| formula | space group | system | functional | remark | net μ_spin per cell [μ_B] | largest atomic spin magnetic moment [μ_B] |
|---|---|---|---|---|---|---|
| GeS₂ | P4₂/nmc, no. 137 | Bi at the Ge position (Bi_Ge), 1 of 8 replaced | HSE06+D3(BJ) | doubtful | 0.500 | 0.106 |